DFT results

compound; symmetry; functional; remark; result
tetragonal As1 Au1 Cu2 Se4; I4̄2m; r2SCAN+D4; doubtful: it includes the strain energy of another functional's geometry; mixing energy relative to Cu₃AsSe₄ and Au₃AsSe₄ in the I4̄2m structure -5.044 meV/atom
tetragonal Ba4 I1 Sb1 Te2; I4/mmm; r2SCAN+D3(BJ); -; V/N 43.9 Å^3/atom
tetragonal Cs1 Rb1 Se1; P4/nmm; DFT-PBEsol; without LO-TO splitting; highest phonon wavenumber at q = 0 (without LO–TO splitting) 125 cm^-1
rhombohedral Al1 P1 Si1; R3m; DFT-r2SCAN; without LO-TO splitting; highest phonon wavenumber at q = 0 (without LO–TO splitting) 500 cm^-1